At the DFT (r2SCAN) level, C diffusion along the Σ17 (410)[001] symmetric tilt grain boundary in fcc Cu (remark: this method missed its lab check) shows a segregation energy from the Cu lattice interior, most stable bulk site as reference (negative = stable segregation) of -1.00 eV.